With PBE, we obtain for AgHf2Sb3 (space group P-4m2) a near-Fermi-level density of states (DOS, window half-width ≈ 0.2 eV) of 0.483 states/eV per atom. Calculations on a two-dimensional structure of MoVS$_4$ (+1.6% in-plane uniaxial strain perpendicular to the shortest lattice vector) with PW91 yield a near-Fermi-level density of states (DOS, window half-width ≈ 0.2 eV) of 0.520 states/eV per atom. Calculations on RuNiSi4 (space group R-3m) with PBE yield a near-Fermi-level density of states (DOS, window half-width ≈ 0.2 eV) of 0.344 states/eV per atom. Calculations on HfZrSi$_4$ (space group Amm2, No. 38) with PBE yield a near-Fermi-level density of states (DOS, window half-width ≈ 0.2 eV) of 0.234 states/eV per atom.